monoclinic hafnium oxide (space group P21/c), pair made of an interstitial hydrogen atom and a titanium-for-hafnium substitution, charge 0, C1 symmetry, atom: the defect's H, with 1 O and 1 Ti as neighbours; r2SCAN; O–H–Ti bond angle 73 °; d(H···O) to the closest acceptor that O–H points towards 1.8 Å; O···O distance to the nearest acceptor that the O–H bond points toward 2.58 Å; angle at H between the donor O and the nearest acceptor (O) that the O-H group faces 134 °